Computed values

compound; space group; functional; formation energy referenced to the P4/mmm phases of NbIr and NbCo [meV per atom]
Co1 Ir3 Nb4; I4/mmm; RPA@r²SCAN; 10.52